{"compound": "ordered Sc₅Sb₁.₅As₁.₅", "space_group": "P-62m", "system": "neutral native antimony interstitial (Sbᵢ), supercell size: 32 atoms, reference: pure elements", "method": "mBEEF", "remark": "doubtful: it includes the strain energy of another functional's geometry", "E_form [eV]": -1.42}
{"compound": "Ta5B2P", "space_group": "Fmmm", "system": "neutral Ta vacancy (9-fold site), 32-atom cell, from the pure elements", "method": "r2SCAN+SOC", "remark": "doubtful: it includes the strain energy of another functional's geometry", "E_form [eV]": 4.40}
{"compound": "FeAl3Si2", "space_group": "I4cm", "system": "neutral Al vacancy (9-fold site), 24-atom cell, from the pure elements", "method": "AM05", "remark": "doubtful: it includes the strain energy of another functional's geometry", "E_form [eV]": 1.53}
{"compound": "TiIrSi", "space_group": "Pnma", "system": "neutral titanium monovacancy (VTi), supercell size: 24 atoms, reference: pure elements", "method": "r2SCAN+D3(BJ)-ATM", "E_form [eV]": 3.42}
{"compound": "GaAlTeSe", "space_group": "P3m1", "system": "neutral lithium interstitial defect (Liᵢ), supercell size: 48 atoms, reference: pure elements", "method": "LDA", "remark": "doubtful: it includes the strain energy of another functional's geometry", "E_form [eV]": -0.40}
{"compound": "TiCo₂Se₃", "space_group": "P2₁/m", "system": "neutral titanium monovacancy (VTi), supercell size: 24 atoms, reference: pure elements", "method": "rVV10", "E_form [eV]": 2.82}
{"compound": "Ga9NAs8", "space_group": "P31m", "system": "neutral As vacancy (site 1 of 3), 36-atom cell, from the pure elements", "method": "optPBE-vdW", "remark": "doubtful: it includes the strain energy of another functional's geometry", "E_form [eV]": 2.18}
{"compound": "Ni₉Zn₂Sb", "space_group": "P4/mmm", "system": "neutral nickel monovacancy (VNi) (site 2 of 4), supercell size: 48 atoms, reference: pure elements", "method": "MACE-MPA-0 (machine-learned potential)", "E_form [eV]": 1.21}
{"compound": "InAl₅P₄As₂", "space_group": "Pm", "system": "neutral phosphorus monovacancy (VP) (site 2 of 4), supercell size: 24 atoms, reference: pure elements", "method": "PBEsol", "E_form [eV]": 3.82}
{"compound": "CaLa₂SbN", "space_group": "P4/mmm", "system": "neutral lanthanum monovacancy (VLa), supercell size: 30 atoms, reference: pure elements", "method": "MACE-MPA-0 (machine-learned potential)", "E_form [eV]": 0.46}
{"compound": "LaN₂", "space_group": "I4/mmm", "system": "neutral native lanthanum interstitial (Laᵢ), lanthanum-rich, 24 atoms/cell", "method": "LAK", "remark": "doubtful: it includes the strain energy of another functional's geometry", "E_form [eV]": 6.18}
{"compound": "AuAg₄Ga", "space_group": "Amm2", "system": "neutral silver monovacancy (VAg) (site 3 of 4), supercell size: 36 atoms, reference: pure elements", "method": "PBEsol", "E_form [eV]": 0.73}
{"compound": "Sc₄BiS₂", "space_group": "P2₁/m", "system": "neutral antisite bismuth on the scandium sublattice (BiSc) (4-fold site), supercell size: 28 atoms, reference: pure elements", "method": "r2SCAN", "E_form [eV]": 3.48}
{"compound": "Sc₅ZrIn₄", "space_group": "P4/mmm", "system": "neutral antisite indium on the scandium sublattice (InSc) (site 3 of 3), supercell size: 40 atoms, reference: pure elements", "method": "PBEsol", "E_form [eV]": -0.04}
{"compound": "Zr3PdCu2Al3", "space_group": "P31m", "system": "neutral Zr-on-Al antisite, 27-atom cell, from the pure elements", "method": "PBEsol", "E_form [eV]": 2.04}
{"compound": "NiSiP₂", "space_group": "P-4m2", "system": "neutral antisite silicon on the phosphorus sublattice (SiP), supercell size: 32 atoms, reference: pure elements", "method": "PBEsol", "E_form [eV]": 0.99}